First-principles data

Compound	Symmetry	System	Method	Result
beta-magnesium molybdate	-	point defect Au$_\text{Mg}$ (site 2 of 2), site fraction 1/4	HSE06 hybrid DFT	substitutional energy 7.97 eV
InGaAlAs3	P3m1	-	DFT (PBEsol)	bulk modulus B 66 GPa
Zn3V2O8	Cmce	Co substituting for Zn (site 1 of 2), 1 in 6	HSE06 hybrid DFT	substitutional energy -0.26 eV
LaPdSn	#189	(10$\bar{1}$0) surface, 19.7 Å slab	WC	work function φ 2.77 eV
ordered Hg$_{0.25}$Zn$_{0.5}$Cd$_{0.25}$S	#6	-	PET-MAD-S 1.6+D3(BJ) (machine-learned potential)	modulus of rigidity (Hill average) 20.13 GPa; VRH Young's modulus 54.79 GPa; maximum zone-centre phonon frequency ω$_{max}$ of the modelled cell 333.2 cm^-1; formation energy referenced to the Amm2 phases of HgZn$_3$S$_4$ and HgCd$_3$S$_4$ 16.66 meV per atom; polycrystalline Poisson's ratio ν (Hill average) 0.361; longitudinal sound velocity v$_l$ (polycrystalline) 4.156 km/s
Rb$_2$LiRhH$_6$	#164	(11$\bar{2}$0) surface, 8.9 Å slab	r2SCAN+D3(BJ)	EA 1.66 eV
Co$_5$Pd	#123	-	MEAM (force field)	C44 118.8 GPa; polycrystalline Poisson's ratio ν (Hill average) 0.297; longitudinal sound velocity v$_l$ (polycrystalline) 6.091 km/s; v$_t$ (polycrystal) 3.275 km/s; elastic Debye temperature θ$_D$ 479.2 K
ordered Hf$_{0.5}$Zr$_{0.5}$O$_2$	#88	-	SevenNet-l3i5 (machine-learned potential)	cell volume per atom 11.5 A^3/atom